Calculated properties

Task: estimate the LDA on r2SCAN+rVV10 geometries result for a slab model of the monoclinic ZrO2 (001) surface (P21/c, free-standing, 6 cation layers) (2×1 cell, bare, doped with 1 Ge for Zr per 54 Å² cell, dopants in the outermost cation layer) (remark: the same calculation in r2SCAN+rVV10 missed its lab check; the doped film is only metastable with the dopants in the middle).
Answer: segregation energy from the film's middle (negative if favorable) -1.194 eV per Ge